Simulation summary

formula  space group  system  theory  remark  result
BaZr4P6O24  R-3  Zr(Ba) defect  r2SCAN with HSE06 band edges  further charges may be stable  photoluminescence linewidth at 300 K for recombination of a valence-band hole with the defect in charge state +1 0.77 eV
GdTi0.25Sc0.75O3  Pnma  random alloy  r2SCAN+U  -  formation energy -3.80 eV per atom
Rh3LaSi2  Imma  single magnesium impurity atom  r2SCAN meta-GGA  it replaces Si  ΔH_soln (at solute saturation) 0.11 eV; solute-induced volume change 5.9 Å³ per solute atom
α-La2S3  -  S(i) defect  r2SCAN+rVV10 with HSE06 band edges  -  E(0/+2) - E_VBM 0.63 eV; E_CBM - E(0/+2) 1.10 eV; E(-2/0) - E_VBM 1.57 eV; E_CBM - E(-2/0) 0.15 eV
MoCdTeO6  P-421m  O(i) defect  HSE06 hybrid DFT  -  E(+1/+2) - E_VBM 1.04 eV; E_CBM - E(+1/+2) 3.28 eV; E(0/+1) - E_VBM 1.34 eV; donor ionization energy (0/+1) 2.99 eV; E(-2/0) - E_VBM 2.27 eV; E_CBM - E(-2/0) 2.05 eV
Sn4Zn3BaO12  Im-3  Zn(Sn) defect  HSE06 hybrid DFT  -  E(+1/+2) - E_VBM 0.28 eV; E_CBM - E(+1/+2) 2.67 eV; E(-2/+1) - E_VBM 1.01 eV; E_CBM - E(-2/+1) 1.94 eV
CuGePS  R3m  P vacancy, in the growth that favours it most  r2SCAN with HSE06 band edges  further charges may be stable  ΔEf(q = -3) with the Fermi energy at the VBM 3.19 eV
(110) Zn2P2S6 surface  C2/m  S-terminated, with Zn, S, S and P beneath  r2SCAN+rVV10  -  calculated band gap at the surface 2.51 eV